Computed values

Crystal & Symmetry & Theory & Bulk elastic modulus [GPa] \\
\hline
cubic Al1 Li1 Mg6 O8 & Fm-3m & r²SCAN+rVV10 & 168 \\
tetragonal B2 Ba1 Ir1 Os1 & I-4m2 & DFT (r2SCAN) & 101 \\
tetragonal Ca4 Sn1 Te5 & P4/nmm & r²SCAN+rVV10 & 43 \\
triclinic ordered Ba2.5Sr0.5TeO6 & P-1 & r²SCAN+rVV10 & 107 \\
tetragonal Ag1 Sc2 Tc1 & P4/mmm & DFT (r2SCAN) & 101 \\
triclinic As8 Be1 Cd2 Zn1 & P1 & r²SCAN+rVV10 & 59 \\
trigonal Li1 Mn1 Na1 Te2 & P3m1 & r²SCAN+rVV10 & 28 \\
orthorhombic Co2 Te2 Tl1 & Cmmm & DFT (r2SCAN) & 36 \\
orthorhombic Cd1 Se2 & Pnnm & r²SCAN+rVV10 & 59 \\
MgHfAgB3 & P-3m1 & DFT (r2SCAN) & 142 \\
trigonal Cl6 Er1 Hg1 Rb1 & P312 & r²SCAN+rVV10 & 16 \\
orthorhombic K6 Ni3 P4 Sb2 & Cmcm & DFT (r2SCAN) & 23 \\
Ca2BiTaO6 & P21 & DFT (r2SCAN) & 128 \\
Ta3Tc & P4/mmm & DFT (r2SCAN) & 234 \\
hexagonal Mo1 N4 Si2 & P63/mmc & DFT (r2SCAN) & 109 \\
hexagonal N2 Pt1 Ta1 & P63/mmc & DFT (r2SCAN) & 247 \\
tetragonal Ag1 As1 In2 S2 & P-4m2 & DFT (r2SCAN) & 58 \\
orthorhombic Mg1 Na2 Te2 & Ibam & r²SCAN+rVV10 & 22 \\
AlSbO3 & R-3 & DFT (r2SCAN) & 37 \\
tetragonal La2 O1 Sn1 & P4/nmm & DFT (r2SCAN) & 68 \\
orthorhombic Ba1 Mn3 O4 & Pmmm & r²SCAN+U & 124 \\
Fe2GeO5 & Imm2 & r²SCAN+U & 133 \\
monoclinic Ge1 Ir2 Pt1 S4 & Cc & DFT (r2SCAN) & 157 \\
orthorhombic B6 Gd1 Mg1 Ru1 & Pmma & DFT (r2SCAN) & 204 \\
rhombohedral In1 Se2 Tl1 & R-3m & r²SCAN+rVV10 & 49 \\
rhombohedral Ag1 Ga3 & R-3m & DFT (r2SCAN) & 73 \\
MgBeS2 & I-42d & DFT (r2SCAN) & 76 \\
vacancy-ordered double perovskite Cs2TeI6 & - & r²SCAN+rVV10 & 14 \\
tetragonal Be2 Ge1 S4 & P-42m & DFT (r2SCAN) & 72 \\
tetragonal As4 Nb5 & I4/m & DFT (r2SCAN) & 116 \\
Zr5Cu4 & I4/mmm & DFT (r2SCAN) & 120 \\
monoclinic As1 P1 S6 Si1 & Cc & r²SCAN+rVV10 & 23 \\